* Co7Al12 intermetallic in P-1, No. 2, Ge atom occupying an Al lattice site (site 4 of 6), 1/24 substitution: MS1 electronic density of states near the Fermi level (within about 0.4 eV) 0.452 states/eV per atom
* Sc5PtAu4 intermetallic in P4/mmm, No. 123, Mg atom occupying a Sc lattice site (site 2 of 3), 1/20 substitution: r2SCAN electronic density of states near the Fermi level (within about 0.4 eV) 0.669 states/eV per atom